First-principles data

- amorphous In-Ga-Zn-O (In:Ga:Zn = 2:3:1), O atom (bonded to 1 In and 2 Ga; to 2 In and 2 Ga without the defect; 2.54 Å from the defect) at an O vacancy with one H 2.9 Å away (charge -1; as H on metal; the missing O was bonded to 1 In and 2 Ga; the metals nearest to the vacant site are Ga at 1.4 Å, Ga at 1.6 Å, In at 2.2 Å, Ga at 2.8 Å and Ga at 3.5 Å): LAK on r²SCAN geometries (remark: such values missed their lab check; a learned potential made the glass; metals trap two of the electrons, and in HSE06 such forms are almost never as stable as charge +1) quadrupole coupling C_Q of ¹⁷O 5.04 MHz
- amorphous In-Ga-Zn oxide (In:Ga:Zn = 1:3:6), O atom (bonded to 1 Ga and 3 Zn; 3.29 Å from the defect) at interstitial H (charge +1; as a hydroxyl; nearest metals Ga at 2.2 Å, Zn at 2.3 Å, Zn at 2.3 Å, Zn at 2.7 Å and Zn at 2.8 Å): r2SCAN meta-GGA (remark: such values missed their lab check; a learned potential made the glass; includes a lasting rearrangement of the glass) quadrupole coupling C_Q of ¹⁷O 5.58 MHz, field-gradient asymmetry η 0.57
- amorphous Ga-Zn-O with Ga:Zn = 1:5, O atom (bonded to 1 Ga and 3 Zn at 1.84 to 2.32 Å), defect-free quenched configuration #3: r2SCAN meta-GGA (remark: such values missed their lab check; a learned potential made the glass) quadrupole coupling C_Q of ¹⁷O 4.27 MHz, field-gradient asymmetry η 0.44
- amorphous In-Ga-O with In:Ga = 1:2, O atom (bonded to 3 Ga at 1.85 to 1.96 Å), defect-free quenched configuration #8: HSE06 on r²SCAN geometries (remark: such values missed their lab check; a learned potential made the glass) quadrupole coupling C_Q of ¹⁷O 5.61 MHz
- amorphous In-Ga-Zn oxide (In:Ga:Zn = 4:1:1), O atom (bonded to 4 In; to 3 In without the defect; 3.93 Å from the defect) at an O vacancy (charge +2; the missing O was bonded to 3 In; nearest metals In at 2.3 Å, In at 2.4 Å, In at 2.8 Å, In at 3.6 Å and In at 3.6 Å): r2SCAN meta-GGA (remark: such values missed their lab check; a learned potential made the glass; includes a lasting rearrangement of the glass) quadrupole coupling C_Q of ¹⁷O -1.33 MHz, field-gradient asymmetry η 0.70
- amorphous In-Ga-O with In:Ga = 1:5, O atom (neighbours Ga at 1.78 Å (which has 4 O), Ga at 1.86 Å (5 O); 2.41 Å from the defect) at an O vacancy (charge +2; the missing O was bonded to 3 Ga; nearest metals Ga at 1.9 Å, Ga at 2.2 Å, Ga at 2.8 Å, Ga at 3.0 Å and Ga at 3.3 Å): LAK on r²SCAN geometries (remark: such values missed their lab check; a learned potential made the glass; includes a lasting rearrangement of the glass) quadrupole coupling C_Q of ¹⁷O 3.92 MHz, field-gradient asymmetry η 0.62
- amorphous In-Ga-Zn-O (In:Ga:Zn = 5:1:6), O atom (bonded to 3 In and 1 Zn; 3.19 Å from the defect) at an O vacancy holding two H (charge 0; as two H on metals; the missing O was bonded to 4 Zn; nearest metals Zn at 1.9 Å, Zn at 1.9 Å, Zn at 1.9 Å, Zn at 2.2 Å and Ga at 3.5 Å): HSE06 on r²SCAN geometries (remark: such values missed their lab check; a learned potential made the glass; the sign means little, as η is near 1) quadrupole coupling C_Q of ¹⁷O 1.97 MHz
- amorphous In-Ga-Zn-O (In:Ga:Zn = 2:1:3), O atom (bonded to 2 Ga and 1 Zn at 1.83 to 2.14 Å), defect-free quenched configuration #3: HSE06 on r²SCAN geometries (remark: such values missed their lab check; a learned potential made the glass) quadrupole coupling C_Q of ¹⁷O 3.44 MHz
- amorphous Ga-Zn-O with Ga:Zn = 1:1, O atom (bonded to 1 Ga and 2 Zn at 1.80 to 1.94 Å) (the lower in coupling of 2 such), defect-free quenched configuration #7: HSE06 on r²SCAN geometries (remark: such values missed their lab check; a learned potential made the glass) quadrupole coupling C_Q of ¹⁷O 3.92 MHz
- amorphous In-Zn-O with In:Zn = 5:1, O atom (bonded to 4 In; 3.92 Å from the defect) at interstitial H (charge -1; as a hydroxyl; nearest metals Zn at 2.5 Å, In at 2.6 Å, In at 2.6 Å, In at 2.7 Å and In at 3.1 Å): r2SCAN meta-GGA (remark: such values missed their lab check; a learned potential made the glass; it may ionize in a larger cell; metals trap two of the electrons, and in HSE06 such forms are almost never as stable as charge +1; includes a lasting rearrangement of the glass) quadrupole coupling C_Q of ¹⁷O 2.60 MHz, field-gradient asymmetry η 0.82
- amorphous In-Ga-Zn-O (In:Ga:Zn = 1:2:1), O atom (bonded to 3 In and 1 Ga; to 2 In and 1 Ga without the defect; 3.33 Å from the defect) at interstitial H (charge -1; as a hydroxyl; nearest metals In at 2.7 Å, In at 2.9 Å, Ga at 3.1 Å, Ga at 3.2 Å and In at 3.2 Å): r2SCAN meta-GGA (remark: such values missed their lab check; a learned potential made the glass; metals trap two of the electrons, and in HSE06 such forms are almost never as stable as charge +1; includes a lasting rearrangement of the glass) quadrupole coupling C_Q of ¹⁷O 2.51 MHz, field-gradient asymmetry η 0.87
- amorphous In-Ga oxide (In:Ga = 1:1), O atom (bonded to 2 In and 1 Ga; 3.12 Å from the defect) at an O vacancy holding one H (charge +1; as H on metal; the missing O was bonded to 3 In and 1 Ga; nearest metals In at 2.5 Å, In at 2.5 Å, In at 2.7 Å, Ga at 2.7 Å and In at 3.0 Å): LAK on r²SCAN geometries (remark: such values missed their lab check; a learned potential made the glass; includes a lasting rearrangement of the glass; the sign means little, as η is near 1) quadrupole coupling C_Q of ¹⁷O -3.92 MHz
- amorphous In-Ga-O with In:Ga = 3:1, O atom (bonded to 3 In; 2.81 Å from the defect) at interstitial H (charge -1; as H on metal; nearest metals In at 1.8 Å, In at 2.1 Å, In at 2.8 Å, In at 2.9 Å and In at 3.5 Å): HSE06 on r²SCAN geometries (remark: such values missed their lab check; a learned potential made the glass; usually not the lowest form at this charge) quadrupole coupling C_Q of ¹⁷O 5.84 MHz
- a-Ga2O3, O atom (bonded to 3 Ga; 2.53 Å from the defect) at an O vacancy holding two H (charge +2; as one H on metal and a hydroxyl; the missing O was bonded to 3 Ga; nearest metals Ga at 1.8 Å, Ga at 1.8 Å, Ga at 2.3 Å, Ga at 2.9 Å and Ga at 3.3 Å): HSE06 on r²SCAN geometries (remark: such values missed their lab check; a learned potential made the glass) quadrupole coupling C_Q of ¹⁷O 5.14 MHz
- amorphous In-Ga-Zn-O (In:Ga:Zn = 1:4:1), O atom (bonded to 1 In and 2 Ga at 1.88 to 2.08 Å), defect-free quenched configuration #7: HSE06 on r²SCAN geometries (remark: such values missed their lab check; a learned potential made the glass) quadrupole coupling C_Q of ¹⁷O 4.82 MHz
- amorphous In-Ga-Zn-O (In:Ga:Zn = 1:1:2), O atom (bonded to 1 In, 2 Ga and 1 Zn; 3.52 Å from the defect) at an O vacancy (charge 0; the missing O was bonded to 2 In and 1 Ga; nearest metals Ga at 1.5 Å, In at 1.7 Å, In at 2.2 Å, Ga at 3.3 Å and Ga at 3.5 Å): LAK on r²SCAN geometries (remark: such values missed their lab check; a learned potential made the glass) quadrupole coupling C_Q of ¹⁷O 2.93 MHz